Calculated properties

r2SCAN predicts that BiCd(BF₄)F₆ in #14 has an electric field gradient (EFG) V_zz at bismuth nuclei of 15.0 ×10²¹ V/m², an asymmetry parameter of the electric field gradient at Bi of 0.23, a magnitude of the Bi quadrupole coupling constant of 153 MHz, a frequency of the uppermost Bi NQR line of 25.4 MHz, an electric field gradient (EFG) V_zz at cadmium nuclei of 3.04 ×10²¹ V/m² and an asymmetry parameter of the electric field gradient at Cd of 0.51.

r2SCAN predicts that MgNi₃In₂ in #65 has a real permittivity ε′ at 633 nm of -1.6 and an ε_2 at 633 nm of 9.3.

r2SCAN+rVV10 predicts that BaSn2Sb2 in I4/mmm has a L* (CIELAB colour) of 78, a CIELAB a* of 1, a b* value of -2 and a CIELAB chroma C* of 2.

r2SCAN gives WFe₂ Laves phase a mean atomic volume of 12.9 Å³ per atom.

r2SCAN predicts that Sc2ZrN in Immm has an imaginary part of the dielectric constant due to interband transitions at 0.5 eV of 25, an imaginary part of the dielectric constant due to interband transitions at 0.75 eV of 21, an imaginary part of the dielectric constant due to interband transitions at 1 eV of 28, an imaginary part of the dielectric constant due to interband transitions at 1.25 eV of 22, an imaginary part of the dielectric constant due to interband transitions at 1.5 eV of 17 and an imaginary part of the dielectric constant due to interband transitions at 2 eV of 16.

HSE06 predicts that Ca₄GeN₄ in #14 has a calculated electronic band gap of 2.46 eV.

r2SCAN+U+rVV10 gives Cs₂MnICl₆ in #139 an ab-plane effective electron mass of 0.26 mₑ.

r2SCAN+rVV10 shifted to the HSE06 gap gives CsEuBi in #129 a calculated onset energy in excess of the band gap E_g of 0.16 eV, an optical absorption edge at 10 μm⁻¹ (direct transitions only) of 1.67 eV, a direct optical absorption coefficient α at λ = 589 nm of 5.5 per μm and a limiting efficiency of a 0.5-micrometre-thick solar cell based on the direct absorption spectrum of 28.0 %.

r2SCAN predicts that LaZr₂Si₄ in #71 has a formation energy per atom of -0.77 eV per atom.

r2SCAN+rVV10 predicts that Tl₃SbS₄ in #2 has a thallium 6s occupation number per atom of 1.9, a Tl 6s-band center vs. VBM (occupied states) of -4.04 eV, a thallium 6p occupation number per atom of 1.0, an antimony 5s occupation number per atom of 1.3, a Sb 5s-band center vs. VBM (occupied states) of -10.64 eV and an antimony 5p occupation number per atom of 2.5.

r2SCAN shifted to the HSE06 gap gives BaCu₃Ti₄O₁₂ in #204 an optical absorption edge at 10 μm⁻¹ (direct transitions only) of 3.58 eV, a direct optical absorption coefficient α at λ = 589 nm of 0.00 per μm and a limiting efficiency of a 0.5-micrometre-thick solar cell based on the direct absorption spectrum of 1.3 %.

r2SCAN predicts that ScPt₄ZnGa₂ in #123 has an imaginary part of the dielectric constant due to interband transitions at 0.5 eV of 26, an imaginary part of the dielectric constant due to interband transitions at 0.75 eV of 20, an imaginary part of the dielectric constant due to interband transitions at 1 eV of 20, an imaginary part of the dielectric constant due to interband transitions at 1.25 eV of 25, an imaginary part of the dielectric constant due to interband transitions at 1.5 eV of 21 and an imaginary part of the dielectric constant due to interband transitions at 2 eV of 14.

r2SCAN+SOC predicts that CaHCl₂ in #12 has a valence-band spin splitting of 0.00 meV, a valence-band spin-splitting coefficient α of 0.00 eV Å, a spin splitting of the conduction band of 0.00 meV and a linear spin-splitting coefficient of the conduction band of 0.00 eV Å.

r2SCAN gives Zr₂TaRu₅B₂ in #127 an absorption cross section per unit volume of a small sphere in water from 400 to 700 nm of 6.6 μm²/μm³ and an absorption cross section per unit volume of a small sphere in water from 700 to 1350 nm of 2.2 μm²/μm³.

r2SCAN predicts that Ti₆RhIr₅ in #12 has a net magnetization of 0.00 μB/atom.

r2SCAN predicts that YNiSn₂ in #71 has a Ni–Sn nearest-neighbor distance of 2.50 Å, an Y–Sn nearest-neighbor distance of 3.06 Å and an Y–Ni nearest-neighbor distance of 3.30 Å.